Computed values

Calculations on Cl2FSrTl [P2_1/m] with r2SCAN+rVV10 yield a lowest q = 0 optical phonon frequency ν_opt (minus sign if imaginary) of 30.15 cm-1. Calculations on W [Cccm] with HSE06 hybrid DFT yield a theoretical bandgap energy of 0.00 eV. Experimentally, W (Im-3m) has a band gap of 0 eV (a metal, no gap).